amorphous InGaZnO4 (cooled at 270 K/ps), O atom (bonded to 2 In and 1 Ga at 1.92 to 2.19 Å), defect-free, quenched sample 1 by LAK on r²SCAN geometries (remark: such values missed their lab check; a learned potential made the glass) → ¹⁷O QCC (C_Q) 2.37 MHz
amorphous oxide with a metal composition of In:Ga:Zn = 2:2:1, O atom (bonded to 1 In and 2 Ga; 2.03 Å from the defect) at interstitial H (charge -1; as a hydroxyl; nearest metals Ga at 2.3 Å, In at 2.7 Å, Ga at 2.9 Å, In at 2.9 Å and Ga at 2.9 Å) by LAK on r²SCAN geometries (remark: such values missed their lab check; a learned potential made the glass; metals trap two of the electrons, and in HSE06 such forms are almost never as stable as charge +1) → ¹⁷O QCC (C_Q) -3.06 MHz
amorphous oxide with a metal composition of In:Ga:Zn = 4:1:1, O atom (bonded to 3 In and 1 Ga at 2.00 to 2.21 Å), pristine, quenched model 3 by HSE06 on r²SCAN geometries (remark: such values missed their lab check; a learned potential made the glass) → ¹⁷O QCC (C_Q) 2.67 MHz
amorphous oxide with a metal composition of In:Ga:Zn = 1:3:2, O atom (bonded to 1 In and 3 Zn; to 1 In and 2 Ga without the defect; 3.92 Å from the defect) at interstitial H (charge -1; as a hydroxyl; nearest metals Zn at 2.3 Å, Ga at 2.4 Å, Ga at 2.4 Å, In at 2.8 Å and In at 3.2 Å) by LAK on r²SCAN geometries (remark: such values missed their lab check; a learned potential made the glass; metals trap two of the electrons, and in HSE06 such forms are almost never as stable as charge +1; includes a lasting rearrangement of the glass) → ¹⁷O QCC (C_Q) -4.14 MHz
In-Ga-O in the amorphous phase (In:Ga at. ratio 1:1), O atom (bonded to 4 In; 2.42 Å from the defect) at an O vacancy (charge 0; the missing O was bonded to 4 In; nearest metals In at 1.7 Å, In at 2.1 Å, In at 2.5 Å, In at 2.6 Å and Ga at 3.8 Å) by HSE06 on r²SCAN geometries (remark: such values missed their lab check; a learned potential made the glass; includes a lasting rearrangement of the glass; the sign means little, as η is near 1) → ¹⁷O QCC (C_Q) -2.45 MHz
amorphous oxide with a metal composition of In:Ga:Zn = 5:1:3, O atom (bonded to 2 In, 1 Ga and 1 Zn; 3.17 Å from the defect) at interstitial H (charge +1; as a hydroxyl; nearest metals In at 2.5 Å, In at 2.7 Å, Zn at 2.8 Å, In at 2.9 Å and In at 3.0 Å) by r2SCAN (remark: such values missed their lab check; a learned potential made the glass) → ¹⁷O QCC (C_Q) 3.08 MHz, electric field gradient asymmetry parameter 0.66
Ga₂O₃ in the amorphous state, O atom (bonded to 3 Ga; 2.57 Å from the defect) at interstitial H (charge -1; as H on metal; nearest metals Ga at 1.6 Å, Ga at 1.7 Å, Ga at 2.5 Å, Ga at 2.6 Å and Ga at 3.2 Å) by HSE06 on r²SCAN geometries (remark: such values missed their lab check; a learned potential made the glass; usually not the lowest form at this charge) → ¹⁷O QCC (C_Q) 5.23 MHz
amorphous In-Ga oxide (In:Ga = 3:1), O atom (bonded to 2 In and 1 Ga at 1.85 to 2.14 Å), defect-free, quenched sample 1 by r²SCAN with semicore states (remark: such values missed their lab check; a learned potential made the glass) → ¹⁷O QCC (C_Q) 6.09 MHz
In₂O₃ in the amorphous state, O atom (bonded to 4 In; to 3 In without the defect; 2.99 Å from the defect) at interstitial H (charge -1; as a hydroxyl; nearest metals In at 2.6 Å, In at 2.7 Å, In at 2.7 Å, In at 3.2 Å and In at 3.2 Å) by r2SCAN (remark: such values missed their lab check; a learned potential made the glass; it may ionize in a larger cell; metals trap two of the electrons, and in HSE06 such forms are almost never as stable as charge +1; includes a lasting rearrangement of the glass) → ¹⁷O QCC (C_Q) -2.33 MHz, electric field gradient asymmetry parameter 0.07
amorphous oxide with a metal composition of In:Ga:Zn = 1:1:2, O atom (bonded to 1 In, 2 Ga and 1 Zn; 3.41 Å from the defect) at an O vacancy (charge 0; the missing O was bonded to 2 In and 1 Ga; nearest metals In at 2.0 Å, In at 2.4 Å, Ga at 2.6 Å, Zn at 3.1 Å and In at 3.8 Å) by r2SCAN (remark: such values missed their lab check; a learned potential made the glass) → ¹⁷O QCC (C_Q) 2.49 MHz, electric field gradient asymmetry parameter 0.48
amorphous oxide with a metal composition of In:Ga:Zn = 3:1:1, O atom (bonded to 3 In and 1 Zn; 3.65 Å from the defect) at interstitial H (charge +1; as a hydroxyl; nearest metals In at 2.6 Å, In at 2.7 Å, Zn at 2.9 Å, In at 2.9 Å and In at 3.1 Å) by LAK on r²SCAN geometries (remark: such values missed their lab check; a learned potential made the glass) → ¹⁷O QCC (C_Q) -2.71 MHz
amorphous oxide with a metal composition of In:Ga:Zn = 3:1:2, O atom (bonded to 2 In, 1 Ga and 1 Zn; 3.48 Å from the defect) at an O vacancy (charge 0; the missing O was bonded to 1 In, 1 Ga and 2 Zn; nearest metals Ga at 1.8 Å, Zn at 1.9 Å, Zn at 2.4 Å, In at 2.5 Å and In at 3.4 Å) by LAK on r²SCAN geometries (remark: such values missed their lab check; a learned potential made the glass) → ¹⁷O QCC (C_Q) 3.95 MHz